Computed values

compound & symmetry & system & functional & average DOS within approximately ±0.4 eV of the Fermi level [states/eV per atom] \\
\hline
La4GaSn3 & Pmm2, orthorhombic & zinc at the tin position (ZnSn) (site 2 of 3), 1 in 12 & vdW-DF-cx & 0.944 \\
RhPt2Zn4 & I4/mmm, tetragonal & neutral rhodium-on-zinc antisite defect (RhZn), 28-atom cell & r²SCAN+D3(BJ) & 0.344 \\
In4Ga2N5As & P1, triclinic & lead at the gallium position (PbGa) (4-fold site), 1 in 4 & r2SCAN & 0.059 \\
InGa3AsSb3 & Cm & - & LDA & 0.404 \\
Ba4Au3Zn & Pmm2, orthorhombic & - & r²SCAN+SOC & 0.734 \\
HfZr4NbN6 & P3m1 & - & rMS-RPBEl & 0.335 \\
MgPd7Sb2As2 & C2/m, monoclinic & phosphorus at the arsenic position (PAs), 1 in 8 & HSE06 & 0.363 \\
Ti2TaRuAl4 & Pmm2, orthorhombic & neutral aluminum vacancy defect (VAl) (site 2 of 4), 32-atom cell & r²SCAN+SOC & 0.698 \\